r²SCAN gives the (001) surface plane of RbNaCd$_{3}$O$_{4}$ (Cm) (remark: may be polar) a surface energy of 0.89 J m-2. r2SCAN+DMFT at 600 K with a fixed double counting, paramagnetic, from the conductivity under 0.5 eV predicts that WFeB (Pnma) has a plasma energy from the DMFT conductivity integrated up to 0.5 eV of 4.36 eV. Boltzmann equation in r2SCAN, with Zn's mass set to 28.1 gives ZnSc$_{2}$O$_{4}$ (Fd$\bar{3}$m) (temperature: 300, grain: 20, mass of: Zn, mass: 28.1) a mean phonon thermal conductivity κ$_{ph}$ for 20 nm grains at room temperature from the Boltzmann transport equation with r2SCAN force constants and an altered mass for one atomic species of 4.98 W/(m K). a model fitted to full electron-phonon transport (PBEsol, on bands fitted to HSE06's) predicts that ZnAlON (Pmc2$_{1}$) has an optimal orientation-averaged n-type S²σ from a model fitted to full e-ph matrix elements of 4.8 μW/(cm K²).